[vdW-DF3-opt1] Si₃GeO₈ (P1) (remark: doubtful: it includes the strain energy of another functional's geometry): energy of mixing ΔE_mix (reference states: SiO₂ and GeO₂, both in space group I-4) = 8.951 meV per atom